Within PBEsol, orthorhombic MgFePdPt (space group Pmmm, #47) ((2+2) SL) is found to have a N(E) within ~0.4 eV of E_F of 0.673 states/eV per atom, an electron spin polarization in an energy window around E_F of -60.71 %, a maximum local spin moment of 3.078 μ_B and an orbital magnetic moment μ_L of the most magnetic species of 0.056 μ_B.